Calculated properties

Task: estimate the r2SCAN+rVV10 result for Rb2Zn5As4 (Cmcm).
Answer: enthalpy of formation -0.4 eV per atom

Task: estimate the r2SCAN+rVV10 result for a (041)-oriented CsDyZnTe3 surface (Cmcm).
Answer: surface energy γ 0.4 J m-2

Q: What does DFT (r2SCAN) give for copper selenophosphate (Pmn2_1)?
A: The enthalpy of formation is -0.2 eV per atom.

Q: What does HSE06+D3 give for copper(II) triflate (P-1)?
A: The HSE06 maximum zone-center phonon frequency without the non-analytical term correction is 1305 cm⁻¹, the fraction of the total IR intensity in the strongest line (HSE06) is 24 %, the IR intensity of the strongest mode (HSE06) is 1738 km/mol per formula unit and the total IR intensity per unit volume (HSE06) is 32.22 km/mol per Å³.